Computed values

Task: estimate the r2SCAN+rVV10 result for a top Ni atom (originally bonded to 5 Cl) carrying 2 CH3CN on (10-14) surface of NiCl<sub>2</sub> (cell area 1.44 nm²).
Answer: Bader charge of the Ni atom 1.25 e, total Bader charge on the ligands 0.14 e, outward relaxation of the Ni atom 1.00 Å, shortest nickel–surface bond length 2.22 Å and number of remaining Ni–surface bonds 2